DFT results

Compound & Space group & Method & Density [g/cm^3] & Signed distance to the hull of all other phases (positive above) [meV/atom] \\
\hline
SmGaS3 & Pnma & r²SCAN & 4.89 & 74 \\